film of bcc Ta(110) on monoclinic InGa3N4(010) [wurtzite (11-20)] by r2SCAN+rVV10 -> shortest distance across 1.97 Å, interface dipole 0.68 eV
Pm-3m HoTl(110) on Ia-3 Gd2O3(110) by r2SCAN+rVV10 -> shortest distance across 2.16 Å, interface dipole 2.83 eV
film of cubic ZnGa2O4(110) on orthorhombic LaInO3(001) by r2SCAN+rVV10 -> work of separation 2.41 J/m², shortest distance across 1.84 Å, interface dipole 1.32 eV
cubic DyH2(111)/monoclinic YNbO4(22-1) interface by r2SCAN+rVV10 with HSE06 band edges (remark: this method failed a lab check: a barrier's change between two metals on one substrate; 4f levels left out) -> electron barrier 0.52 eV, hole barrier 4.67 eV
C2/m Ga2O3(100) on P42/m La2Pd2O5(110) by r2SCAN+rVV10 -> work of separation 1.19 J/m², shortest distance across 1.87 Å, interface dipole 1.02 eV
TaPt3 on top of ZnO(10-10) by r2SCAN with HSE06 band edges (remark: this method failed its lab check) -> electron barrier -0.16 eV, hole barrier 2.66 eV
NiAs2 on top of 6H-SiC(000-1) by r2SCAN with HSE06 band edges (remark: this method failed its lab check) -> electron barrier 1.20 eV, hole barrier 1.71 eV
Sn on top of diamond(100) by r2SCAN with HSE06 band edges (remark: this method failed its lab check) -> electron barrier 4.49 eV, hole barrier 0.80 eV
Sc5Si3 on Si(111), with segregated Sb by r²SCAN -> interface energy 0.66 J/m²
film of cubic TiNiSn(100) on monoclinic Al2O3(100) by r2SCAN+rVV10 -> work of separation 0.78 J/m², shortest distance across 1.97 Å, interface dipole 0.51 eV
film of hexagonal AlB2(0001) on monoclinic Te2O5(001) by r2SCAN+rVV10 -> shortest distance across 1.77 Å, interface dipole -1.07 eV
Si0.96875Sn0.03125/Si0.875Ge0.125 on Si(001) by HSE06+SOC -> electron barrier from the first layer into the second 0.044 eV, hole barrier from the first layer into the second 0.007 eV, calculated first layer's gap 0.971 eV, calculated second layer's gap 1.022 eV